Simulation summary

- MgTiMo2O6 in Imm2: r²SCAN+U with spin-orbit coupling spin canting angle 3.29 deg, weak moment m_WFM per magnetic atom 0.165 μ_B